Computed values

## Ca2SnPbO6 (Fm-3m, no. 225)
r2SCAN results
formation energy: -2.01 eV/atom